Simulation summary

| crystal | system | functional | remark | E(TS) − E(adsorbed state) [eV] | transition-state energy relative to the separated reactants [eV] | backward barrier from the adsorbed product state [eV] |
|---|---|---|---|---|---|---|
| Si(100)-(2×1):H with one H on each dimer atom | etch step (*Si)2Si(OH)2 + H2O(g) + NH3(g) → (*Si)Si(OH)3 + *SiH + NH3(g) (H2O breaking the Si-Si back bond, with NH3 as the proton's relay; once the site has reacted with 1 H2O), 1.18 nm² cell | HSE06-D3(BJ)//r2SCAN+rVV10 | r2SCAN+rVV10 missed its lab check on barriers; a higher saddle may lie on the way; the saddle covers only part of the step | 1.08 | 0.05 | 1.24 |